Calculated properties

With r2SCAN, we obtain for Pt on Cu's site at the extrinsic stacking fault on (111) in Cu (Fm-3m) (remark: this method missed its lab check) a change in the fault energy per 1% of sites (estimated for a dilute random solution) of 1.1 mJ/m².